Computed values

tetragonal MgTaAg6 (#123) | SevenNet-0 (machine-learned potential) | bulk modulus: 93 GPa
trigonal SnSeO (#144) | DFT (PBEsol) | bulk modulus: 20 GPa
Ni2PtAl5 (Imm2) | EAM (force field) | bulk modulus: 103 GPa
monoclinic ZnInGeN3 (#9) | PET-OMAD-S (machine-learned potential) | bulk modulus: 156 GPa
orthorhombic Ta3GeN (#63) | PET-OMat-S (machine-learned potential) | bulk modulus: 221 GPa
tetragonal KGaGeO4 (#82) | MACE-MPA-0 (machine-learned potential) | bulk modulus: 46 GPa
orthorhombic CSe2 (#64), at 0.5 GPa | DFT-LDA (remark: doubtful: it relaxed to a cell whose proportions differ from the given one's by over 8%) | bulk modulus: 16 GPa
hexagonal CrP2 (#187) | SevenNet-l3i5 (machine-learned potential) | bulk modulus: 170 GPa